Relaxed structures from a DFT study of an ordered monolayer of the carboxylic acid C11H5F17O2 (R-COOH → RCOO* + ½ H2, R = 1H,1H,2H,2H-perfluorodecyl) on bare Nb(110)

They can include metastable forms, forms that only their symmetry keeps from distorting, and reference structures, such as a clean host or a free molecule. Many lattices were held, and may come from another functional. Learned potentials proposed many of the starting structures, and made any amorphous part.

A slab (11 C, 17 F, 4 H, 20 Nb and 2 O atoms), relaxed in rev-vdW-DF2 with the first 10 atoms held:
54
Lattice="-6.6563 2.6895 0 -0.9509 -5.3791 0 0 0 42" pbc="T T F"
Nb -2.853 -4.034 1
Nb -6.656 -1.345 1
Nb -3.804 -1.345 1
Nb -0.951 -1.345 1
Nb -4.755 1.345 1
Nb -4.755 -2.69 3.329
Nb -1.902 -2.69 3.329
Nb -5.705 0 3.329
Nb -2.853 0 3.329
Nb 0 0 3.329
Nb -2.859 -4.031 5.642
Nb -6.656 -1.337 5.651
Nb -3.818 -1.34 5.653
Nb -0.956 -1.322 5.676
Nb -4.731 1.336 5.671
Nb -4.786 -2.634 7.896
Nb -1.949 -2.606 7.919
Nb -5.671 -0.035 7.913
Nb -7.513 -2.712 7.972
Nb -2.832 0.053 7.977
O -0.402 -1.783 9.299
O -1.466 0.229 9.615
C -1.637 -1.154 9.709
H -3.898 -0.47 10.71
H -2.287 -2.774 10.934
C -2.104 -1.69 11.047
F -5.189 -2.489 11.271
C -3.358 -0.957 11.547
H -1.282 -1.587 11.779
C -4.357 -1.884 12.214
H -3.079 -0.158 12.25
F -5.751 -0.019 12.595
F -3.73 -2.913 12.884
F -0.87 -4.492 12.983
C -5.254 -1.126 13.232
C -6.467 -1.906 13.849
F -6.142 -3.22 13.987
F -4.429 -0.718 14.251
F -2.55 -3.488 15.131
F -1.095 -0.269 15.136
C -6.899 -1.375 15.264
F -6.787 -0.017 15.286
C -1.721 -4.431 15.662
F -6.044 -1.905 16.187
F -3.256 0.195 16.747
C -1.959 -4.481 17.209
F -3.89 -3.116 17.497
C -2.524 0.97 17.604
F -0.478 -0.263 17.696
F -1.317 -3.421 17.785
C -2.843 0.49 19.056
F -2.689 -0.846 19.172
F -4.126 0.801 19.345
F -2.982 -4.271 19.945

A slab (11 C, 17 F, 4 H, 20 Nb and 2 O atoms), relaxed in rev-vdW-DF2 with the first 10 atoms held:
54
Lattice="-6.6563 2.6895 0 -0.9509 -5.3791 0 0 0 42" pbc="T T F"
Nb -2.853 -4.034 1
Nb -6.656 -1.345 1
Nb -3.804 -1.345 1
Nb -0.951 -1.345 1
Nb -4.755 1.345 1
Nb -4.755 -2.69 3.329
Nb -1.902 -2.69 3.329
Nb -5.705 0 3.329
Nb -2.853 0 3.329
Nb 0 0 3.329
Nb -3.806 -1.359 5.647
Nb -0.943 -1.355 5.648
Nb -2.848 -4.06 5.675
Nb -6.645 -1.351 5.651
Nb -4.773 1.35 5.665
Nb -1.869 -2.803 7.942
Nb -4.781 -2.674 7.915
Nb -5.674 -0.07 7.902
Nb -2.939 0 7.952
Nb -6.663 2.631 7.969
O -3.387 -3.644 9.3
O -1.378 -0.287 9.588
C -2.16 -4.279 9.755
F -6.227 0.024 10.644
F -5.132 -1.904 10.815
C -1.913 -3.877 11.203
H -1.914 -2.776 11.274
C -6.004 -1.073 11.492
H -7.192 -2.837 11.552
H -2.78 -4.242 11.782
C -7.307 -1.78 11.845
F -4.156 0.264 12.097
C -5.184 -0.442 12.659
H -7.429 -1.762 12.941
F -4.276 -2.629 13.137
F -5.997 0.451 13.317
F -2.312 -0.825 13.492
C -4.596 -1.442 13.728
C -3.303 -0.895 14.434
F -5.567 -1.684 14.659
F -3.579 0.359 14.903
F -2.345 -2.965 15.083
F -0.616 -0.657 15.458
C -2.745 -1.769 15.613
C -1.532 -1.103 16.37
F -3.73 -1.998 16.527
F -6.954 -0.444 16.712
F -2.012 -0.032 17.069
F -5.254 1.63 17.24
C -0.788 -2.046 17.376
C -6.228 1.297 18.117
F -1.678 -2.467 18.32
F -6.599 2.401 18.8
F -5.73 0.392 18.988
